CuAlTe₂ (space group I4̄2d)
functional: r2SCAN+rVV10 and r2SCAN
elastic constant (C11): 82.2 GPa
elastic constant (C12): 46.7 GPa
elastic constant (C13): 47.9 GPa
elastic constant (C33): 82.1 GPa
elastic constant (C44): 36.7 GPa
elastic constant (C66): 36.2 GPa

GaAlSeS (space group P3m1)
functional: r2SCAN+rVV10 and r2SCAN
elastic constant (C11): 112 GPa
elastic constant (C12): 30.0 GPa
elastic constant (C13): 11.2 GPa
elastic constant (C33): 30.4 GPa
elastic constant (C44): 8.2 GPa
elastic constant (C14): 4.8 GPa

Ag2HgSiSeS3 (space group Cm)
functional: r2SCAN
elastic constant (C11): 93.9 GPa
elastic constant (C12): 36.5 GPa
elastic constant (C13): 51.4 GPa
elastic constant (C22): 68.6 GPa
elastic constant (C23): 42.2 GPa
elastic constant (C33): 69.2 GPa

CsFe(HPO₄)F₂ (space group C222₁)
functional: r2SCAN+U and HSE06
elastic constant (C11): 90.1 GPa
elastic constant (C12): 31.0 GPa
elastic constant (C13): 32.8 GPa
elastic constant (C22): 68.6 GPa
elastic constant (C23): 34.5 GPa
elastic constant (C33): 102 GPa

CdZn₄Se₅ (space group P3m1)
functional: r2SCAN
elastic constant (C11): 94.8 GPa
elastic constant (C12): 46.1 GPa
elastic constant (C13): 37.4 GPa
elastic constant (C33): 120 GPa
elastic constant (C44): 20.5 GPa
elastic constant (C14): 0.0 GPa

La₄O₄S₃ (space group Amm2)
functional: r2SCAN
elastic constant (C11): 142 GPa
elastic constant (C12): 51.4 GPa
elastic constant (C13): 53.0 GPa
elastic constant (C22): 180 GPa
elastic constant (C23): 61.4 GPa
elastic constant (C33): 125 GPa

Fe2Se3S (space group Pm)
functional: r2SCAN
elastic constant (C44): 83.4 GPa
elastic constant (C55): 120 GPa
elastic constant (C66): 116 GPa
elastic constant (C15): 3.8 GPa
elastic constant (C25): -0.7 GPa
elastic constant (C35): -3.8 GPa

Hg₃ZnS₄ (space group P4̄3m)
functional: r2SCAN+rVV10 and r2SCAN
elastic constant (C11): 79.4 GPa
elastic constant (C12): 60.4 GPa
elastic constant (C44): 24.2 GPa